According to rev-vdW-DF2, Al(iPr-amd)(CH3)2 adsorbed on Co(0001) (iPr-amd: N,N'-diisopropylacetamidinate) (remark: some starts fell apart, so it may be short-lived) has a zero-point energy change on adsorption of -0.02 eV, a net Bader charge on the adsorbate of 0.01 e, a work function change on adsorption (one adsorbate per 1.33 nm²) of -0.65 eV and a highest harmonic wavenumber of the adsorbate of 3024 cm-1.
According to rev-vdW-DF2, CuCl adsorbed on θ-CuAl<sub>2</sub>(101) (Al/Cu-terminated) has a zero-point energy change on adsorption of 0.02 eV, a net Bader charge on the adsorbate of -1.45 e, a work function change on adsorption (one adsorbate per 1.41 nm²) of 0.10 eV and a highest harmonic wavenumber of the adsorbate of 260 cm-1.
According to rev-vdW-DF2, surface-bound Al(CH<sub>3</sub>)<sub>2</sub>F on aluminum-terminated NiAl(100) (remark: some starts fell apart, so it may be short-lived) has a zero-point energy change on adsorption of 0.01 eV, a net Bader charge on the adsorbate of -0.37 e, a work function change on adsorption (one adsorbate per 1.0 nm²) of 0.30 eV and a highest harmonic wavenumber of the adsorbate of 2989 cm-1.
According to rev-vdW-DF2, CH<sub>3</sub>CH<sub>2</sub>CH<sub>2</sub>CH<sub>3</sub> on the Co/Si-terminated (110) surface of CoSi<sub>2</sub> has a zero-point energy change on adsorption of -0.01 eV, a net Bader charge on the adsorbate of -0.01 e, a work function change on adsorption (one adsorbate per 1.21 nm²) of -0.33 eV and a highest harmonic wavenumber of the adsorbate of 3004 cm-1.
At the rev-vdW-DF2 level, Al(dmap)I2 adsorbed on Al/Cu-terminated η2-CuAl(001) (axes b < c < a) (dmap: 1-dimethylamino-2-propoxide) (remark: some starts fell apart, so it may be short-lived) shows a zero-point energy change on adsorption of 0.01 eV, a net Bader charge on the adsorbate of -0.60 e, a work function change on adsorption (one adsorbate per 1.48 nm²) of -0.29 eV and a highest harmonic wavenumber of the adsorbate of 3046 cm-1.
According to rev-vdW-DF2, IrF<sub>4</sub>_ads on iridium (100) has a zero-point energy change on adsorption of -0.01 eV, a net Bader charge on the adsorbate of -1.10 e, a work function change on adsorption (one adsorbate per 1.19 nm²) of 0.13 eV and a highest harmonic wavenumber of the adsorbate of 468 cm-1.
At the rev-vdW-DF2 level, surface-bound N<sub>2</sub> on aluminum-terminated Ni<sub>2</sub>Al<sub>3</sub>(10-11) shows a zero-point energy change on adsorption of 0.05 eV, a net Bader charge on the adsorbate of -2.72 e, a work function change on adsorption (one adsorbate per 1.21 nm²) of 0.27 eV and a highest harmonic wavenumber of the adsorbate of 878 cm-1.
According to rev-vdW-DF2, CF<sub>4</sub>_ads on platinum (111) has a zero-point energy change on adsorption of 0.02 eV, a net Bader charge on the adsorbate of -0.03 e, a work function change on adsorption (one adsorbate per 1.29 nm²) of -0.07 eV and a highest harmonic wavenumber of the adsorbate of 1187 cm-1.
At the rev-vdW-DF2 level, Rh(acac)(CO)<sub>2</sub> on Rh(100) (acac: acetylacetonate) shows a zero-point energy change on adsorption of -0.1 eV, a net Bader charge on the adsorbate of -0.79 e, a work function change on adsorption (one adsorbate per 1.82 nm²) of -0.25 eV and a highest harmonic wavenumber of the adsorbate of 3065 cm-1.
According to rev-vdW-DF2, CH<sub>3</sub> on (110)-oriented tetragonal MoSi<sub>2</sub> with a mixed Mo/Si terminating layer has a zero-point energy change on adsorption of 0.14 eV, a net Bader charge on the adsorbate of -0.67 e, a work function change on adsorption (one adsorbate per 1.25 nm²) of -0.17 eV and a highest harmonic wavenumber of the adsorbate of 3008 cm-1.